DFT results

When tetragonal CuNpNO (P4/nmm, tetragonal) is calculated with MACE-MPA-0 (machine-learned potential) (remark: without LO-TO splitting), the highest phonon wavenumber at q = 0 (without LO–TO splitting) is 527 cm^-1. When monoclinic CaSrRb2AsP (Pm, monoclinic) (uniaxial strain ε = +1.5% along [100]) is calculated with DFT (PBEsol), the CBM effective mass is 0.23 m_e. We ran DFT (PBEsol) on tetragonal PdNiCo10Mn8 (I4/mmm, tetragonal) and found that its density of electronic states g(E) within roughly 0.4 eV on either side of the Fermi level is 1.136 states/eV per atom, its spin polarization around the Fermi energy is 26.26 % and its largest local spin magnetic moment μ_spin is 2.704 Bohr magnetons. When tetragonal GaIn3Mg4 (P4/mmm, tetragonal) is calculated with MS1, the E_f is -0.16 eV/atom. When CoCuSn6 (R-3) is calculated with r2SCAN meta-GGA, the lowest Γ-point phonon frequency excluding acoustic modes (imaginary reported as negative) is 16.43 cm^-1. We ran WC on SnSi5 (P2/c) (remark: doubtful: it includes the strain energy of another functional's geometry) and found that its E_f is 0.08 eV/atom. When rhombohedral SnU (R-3m, rhombohedral) is calculated with PBEsol+SOC, the density of electronic states g(E) within roughly 0.2 eV on either side of the Fermi level is 2.376 states/eV per atom, the largest local spin magnetic moment μ_spin is 1.613 Bohr magnetons and the maximum magnitude of the site-projected orbital moment is 0.799 Bohr magnetons. When hexagonal Laves phase Co3Mn2Ge (P63/mmc, hexagonal) (-0.5% isotropic strain within the (11-20) plane) is calculated with r2SCAN meta-GGA, the density of electronic states g(E) within roughly 0.4 eV on either side of the Fermi level is 0.583 states/eV per atom, the spin polarization around the Fermi energy is -45.71 %, the largest local spin magnetic moment μ_spin is 3.888 Bohr magnetons, the strain energy is 0.626 meV per atom and the mean in-plane stress (negative in compression) is -1.440 GPa. When orthorhombic Cu2GeSSe2 (Cmc21, orthorhombic) is calculated with r2SCAN meta-GGA (remark: doubtful), the hole effective mass m_h* harmonically averaged over directions is 1.053 m_e. We ran DFT-LDA on tetragonal Al4FeMn3 (P4/mmm, tetragonal) (uniaxial strain ε = -4.5% along [001]) and found that its density of electronic states g(E) within roughly 0.2 eV on either side of the Fermi level is 0.996 states/eV per atom, its spin polarization around the Fermi energy is -76.15 %, its largest local spin magnetic moment μ_spin is 1.771 Bohr magnetons, its MAE per atom (> 0 for easy axis) is 0.040 meV per atom, its MCA energy density (+ easy axis, − easy plane) is 0.546 MJ/m³ and its element-resolved orbital moment for the most magnetic element is 0.062 Bohr magnetons. We ran DFT-LDA on MnCu3Te4 (P-43m) and found that its bulk modulus B is 36 GPa. We ran DD-PBE0 on andalusite (Al2SiO5) and found that its computed minimum direct band gap is 8.697 eV. Experimentally, it has a band gap of 9.2 eV (andalusite, 300 K, normal-incidence specular reflectance). We ran PET-OMat-S (machine-learned potential) on orthorhombic HgCd2PbSe4 (Ama2, orthorhombic) and found that its G_H is 6.97 GPa, its E_VRH is 19.72 GPa, its highest Γ-point phonon frequency of the simulation cell is 168.3 cm^-1, its relative energy E_rel (reference: I-42m ordering) is 0.283 meV per atom, its ν_H is 0.415 and its polycrystalline longitudinal elastic wave velocity v_l is 2.825 km/s. When orthorhombic GaCe (Cmcm, orthorhombic) is calculated with DFT-LDA, the magnetic moment per atom is 0.33 μB/atom. We ran r²SCAN+D3(BJ) on monoclinic SnNbS4 (P2/m, monoclinic) (fixed NbPtS4 cell) and found that its mean distance to the closest neighbouring atom is 2.460 Å and its ⟨d_NN⟩ (Sn site, 6-fold coordination) is 2.534 Å. When tetragonal InFe2Ti2 (P4/mbm, tetragonal) is calculated with PBEsol+SOC, the magnetic moment per atom is 0.53 μB/atom. When monoclinic In2Cu3Co (Cm, monoclinic) is calculated with r2SCAN meta-GGA, the density of electronic states g(E) within roughly 0.4 eV on either side of the Fermi level is 0.406 states/eV per atom, the spin polarization around the Fermi energy is -29.20 % and the largest local spin magnetic moment μ_spin is 1.573 Bohr magnetons. We ran rev-vdW-DF2 on rhombohedral SnSi7C2Ge6 (R3m, rhombohedral) (-1.6% isotropic strain within the (0001) plane) and found that its computed energy gap is 0.00 eV. When triclinic C4H10N4Se2 (P-1, triclinic) (pressure: 4 GPa) is calculated with CAM-B3LYP, the computed minimum direct band gap is 7.072 eV. When rhombohedral Ga8Pt6Si (R-3, rhombohedral) is calculated with HSE06 hybrid DFT, the computed energy gap is 0.00 eV. We ran DFT (PBEsol) on alpha-quartz SiO2 and found that its total (electronic + ionic) dielectric constant is 4.6. In experiments on SiO2 (P3221), the static permittivity is 4.6 (quartz, 298 K, at 1 MHz). We ran MACE-MPA-0 (machine-learned potential) on monoclinic Co2V3 (C2/c, monoclinic) and found that its volume per atom is 12.1 Å³ per atom. We ran DFT-LDA on trigonal Pb3Ge3S2Se4 (P-3m1, trigonal) and found that its volume per atom is 24.0 Å³ per atom. When tetragonal Al3Ru4W (I4/mmm, tetragonal) is calculated with TPSS, the density of electronic states g(E) within roughly 0.2 eV on either side of the Fermi level is 0.327 states/eV per atom.